Simulation summary

formula, case, method, remark, result
"Ca and Nb co-doped wurtzite GaN (33.3% and 16.7% of cation sites, respectively)", "0 GPa, Ga₂₄Ca₁₆Nb₈N₄₈ quasirandom supercell, single configuration", r2SCAN+rVV10, not checked against measurements, "ε⊥^S (static, E ⊥ c) 14.09; static dielectric tensor component ε33 at fixed strain 15.24"
hydrogenated amorphous silicon nitride (SiN:H) with 20% H (modelled as Si44N62H26), "one Ar atom, at one cell's bottleneck, in a ring of 8 Si and 8 N atoms, centred 1.36 Å from the nearest atom of the undisturbed glass, closest contact Ar to H 2.22 Å", transition-state theory on r2SCAN+rVV10, not checked against measurements; the glass is a bond-switching model; uncertain by an order of magnitude or more; a real film may be far more permeable, decimal logarithm of the permeability P (mol m⁻¹ s⁻¹ Pa⁻¹) of that simulation cell in the dilute-gas limit at 25 °C -59.3; decimal logarithm of the permeability P (mol m⁻¹ s⁻¹ Pa⁻¹) of that simulation cell in the dilute-gas limit at 200 °C -42.7; decimal logarithm of the permeability P (mol m⁻¹ s⁻¹ Pa⁻¹) of that simulation cell in the dilute-gas limit at 400 °C -34.3